Simulation summary

MoPt2Cu (Pmmm, orthorhombic) by mBEEF -> mean atomic volume 13.9 A^3/atom
VN2S6 (R3) by rVV10 -> mean atomic volume 17.9 A^3/atom